Computed values

- orthorhombic Ta2Nb10RuAu3 (space group Pmmm, #47): r2SCAN Bader partial charge averaged over Ta sites 0.54 e, Bader partial charge averaged over Nb sites 0.61 e, Bader partial charge averaged over Ru sites -1.70 e, Bader partial charge averaged over Au sites -1.82 e
- Ti2V3Cr (space group R-3m): r2SCAN electron occupation of the 3d subshell per titanium atom 2.8, occupied Ti 3d band centre relative to EF -0.98 eV, electron occupation of the 3d subshell per vanadium atom 4.0, occupied V 3d band centre relative to EF -1.31 eV, electron occupation of the 3d subshell per chromium atom 5.3, occupied Cr 3d band centre relative to EF -1.45 eV